Calculated properties

Crystal; Symmetry; Functional; Remark; ΔE_mix vs. C2/m GeBiSbTe₄ and C2/m SnBiSbTe₄ [meV/atom]
SnGeBi₂Sb₂Te₈; C2/m; r2SCAN; doubtful: the cell and its end members may not have kept one structure; 4.194